Calculated properties

RbInS2 (I-4m2) | DFT (PBEsol) | heat of formation: -0.92 eV/atom